Calculated properties

| formula | space group | case | functional | remark | result |
|---|---|---|---|---|---|
| GeOF<sub>2</sub> | Pna2<sub>1</sub> | - | HSE06 | - | V/N 17.3 Å³/atom |
| YInN<sub>2</sub> | P3m1 | - | HSE06 | - | calculated direct gap E<sub>g</sub>^dir 1.92 eV |
| Sr<sub>14</sub>Ge<sub>11</sub>N<sub>6</sub> | Pmmn | - | r²SCAN+rVV10 | - | minimum plasma energy ħω_p over all directions 0.17 eV; plasma frequency along the direction where it is highest 3.28 eV; root mean square Fermi velocity 5.32 10⁵ m/s; resistivity–mean free path product 72.6 10⁻¹⁶ Ω m²; product of bulk resistivity and mean free path along the most favourable axis 24.4 10⁻¹⁶ Ω m²; degree of current spin polarization (negative when minority-spin dominated) 0.00 % |
| ordered Cd<sub>0.5</sub>Zn<sub>0.5</sub>S | P-4m2 | - | r²SCAN+rVV10 | - | incompressibility 71 GPa |
| full-Heusler Fe<sub>2</sub>TiGe | Fm-3m | - | r2SCAN | - | magnetization M 0.00 μB per atom |
| TiRuTe | F-43m | - | Meep, on r²SCAN with the gap of HSE06 | - | extinction ratio of the wire-grid polariser at a wavelength of 365 nm 47.0 dB; wire-grid transmission for the passed polarisation at 365 nm 60 % |
| VO<sub>2</sub>Cl | Pnma | gap: HSE06, wavelength: 589, thickness: 500 | r²SCAN+rVV10 with independent particles and HSE06's gap | - | variation of the optical absorption onset with polarisation 0.05 eV; α at λ = 589 nm 0.00 per μm; maximum theoretical power conversion efficiency (PCE) of a solar absorber layer 500 nm thick 1.3 %; IPA optical dielectric constant 4.77; Abbe coefficient 11.0 |
| LiCr(SeO<sub>3</sub>)<sub>2</sub> | P3 | - | r²SCAN+U | the magnetic order is undecided | largest site-resolved magnetic moment 2.43 μB; saturation magnetization 0.09 T; energetic preference for ferromagnetism over the lowest-lying alternative ordering -2 meV per magnetic atom |
| KLaCd<sub>2</sub>Te<sub>4</sub> | P-3m1 | - | r²SCAN+rVV10 | - | ρ<sub>calc</sub> 5.17 g/cm3; E<sub>coh</sub> per atom 3.31 eV atom⁻¹ |
| NbMo<sub>2</sub>Al | Fm-3m | - | r2SCAN | - | incompressibility 203 GPa |
| Lu<sub>2</sub>Sc<sub>2</sub>SiBiTe<sub>2</sub> | Cmmm | - | r2SCAN | - | ρ<sub>calc</sub> 7.50 g/cm3; E<sub>coh</sub> per atom 4.61 eV atom⁻¹; electronic density of states at the Fermi level N(E<sub>F</sub>) 0.307 per eV per atom |
| Li<sub>2</sub>MoO<sub>4</sub> | R-3 | temperature: 300, mass of: Li, mass: 63.5 | Boltzmann equation in PET-MAD, on a structure that the potential relaxed and DFT didn't, with Li's mass set to 63.5 | - | average lattice thermal conductivity at 300 K from the Boltzmann transport equation (machine-learned potential, mass of one element changed) 2.27 W/m-K; lattice thermal conductivity along the most conductive direction at 300 K from the Boltzmann transport equation (machine-learned potential, atomic mass of one element changed) 2.91 W/m-K; smallest eigenvalue of κ<sub>lat</sub> (MLIP, phonon BTE, T = 300 K, one element's mass altered) 1.95 W/m-K; ratio of maximum to minimum directional lattice thermal conductivity at 300 K from the Boltzmann transport equation with a machine learning potential and a modified atomic mass for one element 1.49; directionally averaged lattice thermal conductivity of the isotopically pure crystal at 300 K from the Boltzmann transport equation using a machine-learned interatomic potential, with a modified mass for one element 2.30 W/m-K; mean relative phonon linewidth at 300 K (BTE, machine-learning potential, one element's mass changed) 3.20 % |
| AlSiCN | Pmn2<sub>1</sub> | wavelength: 248, thickness: 2000, diameter: 50, bias: 3, gap: HSE06, bands: semilocal | HSE06, without spin-orbit coupling | - | calculated energy gap of the photodiode's absorbing layer 4.03 eV |
| LiGa2SbTe2 | I-4m2 | - | HSE06 | - | calculated energy band gap 1.12 eV |
| ZnRuO<sub>4</sub> | P2/c | - | r2SCAN | - | magnetization M 0.00 μB per atom |
| Pb<sub>2</sub>Bi<sub>2</sub>Ti<sub>4</sub>O<sub>13</sub> | Imm2 | (101) surface | r2SCAN | - | surface energy 0.61 J m⁻² |
| LiC6 | Cmmm | - | r2SCAN | - | ρ<sub>calc</sub> 2.27 g/cm3; decomposition energy ΔE<sub>d</sub> (compound minus competing phases) 49 meV/atom; E<sub>coh</sub> per atom 6.73 eV atom⁻¹; electronic density of states at the Fermi level N(E<sub>F</sub>) 0.14 per eV per atom |
| MnPdPt<sub>2</sub>O<sub>6</sub> | P2/m | - | r²SCAN+U | - | magnetization M 0.00 μB per atom |
| GaSiP | P3m1 | temperature: 300 | Boltzmann equation in PET-MAD, on a structure that the potential relaxed and DFT didn't | - | average lattice thermal conductivity at 300 K from the Boltzmann transport equation with a machine-learned potential 49.60 W/m-K; maximum directional lattice thermal conductivity κ<sub>lat</sub> at T = 300 K (BTE with MLIP force constants) 52.59 W/m-K; MLIP-BTE phonon thermal conductivity at 300 K, minimised over all directions 43.61 W/m-K; κ<sub>L</sub>,max/κ<sub>L</sub>,min at 300 K (MLIP, BTE) 1.21; orientation-averaged phonon thermal conductivity at 300 K excluding phonon-isotope scattering (BTE with MLIP force constants) 51.58 W/m-K; MLIP-predicted mean relative line width of the phonon modes at 300 K from the Peierls-Boltzmann equation 0.60 % |
| GaAl<sub>2</sub>As<sub>3</sub> | P3m1 | - | r2SCAN | - | V/N 22.9 Å³/atom |
| MgIn<sub>6</sub>As<sub>4</sub>Se<sub>4</sub> | F-43m | (100) surface | r²SCAN+rVV10 | may be polar | surface energy 0.83 J m⁻² |
| Th<sub>2</sub>As<sub>3</sub>S | Pmma | - | r²SCAN+rVV10 | - | enthalpy of formation -1.56 eV atom⁻¹ |
| Ta4ReSi2As | I4/mcm | - | PBEsol | - | incompressibility 238 GPa |
| chalcopyrite AgInSe<sub>2</sub> | I-42d | - | r²SCAN+rVV10 | - | G 12 GPa; Young's modulus E 34 GPa |